Crystal	Symmetry	Case	measured	Theory	Remark	Result
Bi₃PPd₈	Cm	-	-	GGA-PBEsol	-	volume 18 Å³ per atom
ZnGa2S4	P-42m	Cd substituting for Zn, 1 in 4	-	HISS	-	theoretical widest gap near the Fermi level 3.694 eV; theoretical gap between filled and empty levels 3.694 eV
Ta4PtNi	P4/mcc	(101) surface, 7.8 Å film	-	r²SCAN+rVV10	-	density of states within about 0.2 eV of the Fermi level 0.858 states/eV per atom
AlBCu₂S₄ (100) surface	I4̄	7.6 Å thick film	-	DFT-LDA	-	ionization potential 5.7 eV
ST12 Ge (100) surface	-	11.9 Å thick hydrogen-passivated film	-	GGA-PBEsol	-	ionization potential 4.9 eV
Pd5Au2Sb	C2/m	neutral Au-on-Pd antisite (next to 4 Au, 6 Pd and 2 Sb), 32-atom cell	-	HSE	-	density of states within about 0.4 eV of the Fermi level 0.323 states/eV per atom
AgFrS (100) surface	Cmcm	10.7 Å thick film	-	r²SCAN+SOC	-	ionization potential 4.3 eV
Cu₄ScZr₃ (110) surface	P4/mmm	11.3 Å thick film	-	r²SCAN	-	work function 3.7 eV
USiS	P4/nmm	(100) surface, 5.6 Å film	-	GGA-PBEsol	-	mean distance to the nearest neighbour 2.579 Å; distance between the film's outermost nuclei 3.784 Å; shortest distance between two atoms 2.493 Å
H₅Rb₃Zn	I4/mcm	Sb-for-Zn substitution, 1 out of 4	-	GGA-PBEsol	-	net spin moment of the cell 1 μB; largest spin moment on one atom 0.200 μB
Al₄NiRh₂Ru	Amm2	neutral Al vacancy (site 1 of 2), 32-atom supercell	-	HSE	-	density of states within about 0.4 eV of the Fermi level 0.144 states/eV per atom
O₅Sc₄	I4/m	-	-	HSE	doubtful: it includes the strain energy of another functional's geometry	energy of formation -3.3 eV per atom
La2Pt4GeSi3	P-4m2	neutral Pt vacancy (site 2 of 3), 30-atom cell, from the pure elements	-	r²SCAN+SOC	doubtful: it includes the strain energy of another functional's geometry	defect formation energy 1.8 eV
Mg4CdZnSe6	P2/m	neutral Cu interstitial, 48-atom cell, from the pure elements	-	GGA-PBEsol	doubtful	defect formation energy 0.6 eV
high-pressure clinoenstatite (MgO₃Si)	-	-	MgO3Si (enstatite, Pbca): band gap = 8.8 eV (300 K, normal-incidence specular reflectance)	LAK	-	theoretical widest gap near the Fermi level 5.790 eV; theoretical gap between filled and empty levels 5.790 eV
Ca₂Ni (001) surface	Cmcm	9.9 Å thick film	-	DFT-LDA	-	density of states within about 0.2 eV of the Fermi level 0.712 states/eV per atom
Se₆TaTe₂W₃	P3m1	Cl-for-Se substitution (site 6 of 6), 1 out of 18	-	r²SCAN+rVV10+SOC	doubtful: it includes the strain energy of another functional's geometry	substitution energy 1.0 eV
S₄Se₄Sn₃W	Cm	-	-	GGA-PBEsol	-	density of states within about 0.4 eV of the Fermi level 0.382 states/eV per atom
BIrNSr (100) surface	P4/nmm	16.9 Å thick film	-	optB88-vdW	-	theoretical band gap 0.0 eV
Au₄Ca₅In	P4/mmm	-	-	SCAN+rVV10	-	density of states within about 0.4 eV of the Fermi level 0.530 states/eV per atom
NaNiO₂ (010) surface	P2₁/c	13.5 Å thick film	-	HSE	-	surface energy 1.1 J/m²
PtBiSe	P213	(001) surface, 6.4 Å film	bulk PtBiSe (pyrite type): band gap = 0 eV (a metal, no gap)	HISS	-	theoretical band gap 0.7 eV
Al₂Cu (010) surface	P2₁/m	5.6 Å thick film	-	r²SCAN+D4	-	density of states within about 0.2 eV of the Fermi level 0.356 states/eV per atom
Hf₂MgPd₉	P4/mmm	neutral antisite Mg on the Hf sublattice, 24-atom supercell	-	r²SCAN+SOC	-	density of states within about 0.4 eV of the Fermi level 0.647 states/eV per atom
CoIr₂Zn	P4mm	-	-	DFT-LDA	-	net moment 0.2 μB per atom
C₃Hf₄LuN₃Y	P2/m	-	-	SevenNet-l3i5 (machine-learned potential)	-	transverse speed of sound in a polycrystal 3.421 km/s; elastic Debye temperature 480.5 K
S₂Y (001) surface	P2₁/c	15.4 Å thick film	-	GGA-PBEsol	-	mean distance to the nearest neighbour 2.486 Å; distance between the film's outermost nuclei 13.96 Å; shortest distance between two atoms 2.160 Å
stannite-type CdCu₂SnTe₄	-	-	-	revPBE0	doubtful	theoretical widest gap near the Fermi level 1.299 eV
AsSi₂Sr₅	I4/mcm	neutral Si vacancy, 32-atom supercell	-	MS-PBEl	-	density of states within about 0.4 eV of the Fermi level 0.383 states/eV per atom
HgS₃TeZn₃	Cm	In-for-Hg substitution, 1 out of 4	-	r²SCAN	-	lattice constant b 3.994 Å; lattice constant c 6.934 Å; mean distance from the doped site to its 4 nearest neighbours 2.702 Å; change in volume per atom 0.124 %
Ag₂Al₄MoNb	Pmm2	-	-	mBEEF	-	density of states within about 0.4 eV of the Fermi level 0.648 states/eV per atom
PbFCl-type OSZr	-	-	-	HSE	-	theoretical widest gap near the Fermi level 1.663 eV; theoretical gap between filled and empty levels 1.663 eV